Simulation summary

antiperovskite Fe₃PdN was studied in r2SCAN+SOC, where its spin part of the magnetisation equals 1.80 T.
Within r2SCAN+SOC, cubic Fe4 Mo1 Ti1 in #216 is found to have a spin part of the magnetisation of 1.41 T.